- ordered Fe2In0.5Ga0.5N (P-6m2, No. 187): LDA (remark: doubtful) volume 10.6 Å³ per atom
- SrAg4Ge3 (P4/mmm): HSE06 volume 20.9 Å³ per atom
- In8AlGaP6Bi4 (C2), on the lattice of In8AlGaP6Sb4: r2SCAN density of states within about 0.4 eV of the Fermi level 0.059 states/eV per atom
- YGe (F-43m, No. 216): PET-OMAD-S (machine-learned potential) volume 33.4 Å³ per atom
- LaScAl2O6 (P4/mmm), at 6 GPa: r2SCAN change in volume -2.569 %
- Al2Se3S2 (Cm, No. 8), +1% strain applied along the [010] axis: HSE06 calculated smallest direct gap 2.997 eV, energy relative to the unstrained cell 0.661 meV/atom, uniaxial stress, positive in tension 0.911 GPa
- MnC18N5H16O4 (P-1, No. 2), +3% strain applied along the [001] axis: mBEEF net moment 0.09 μB per atom
- FeMn2As (F-43m, No. 216), +0.5% strain applied along the [111] axis: SevenNet-0 (machine-learned potential) volume 11.6 Å³ per atom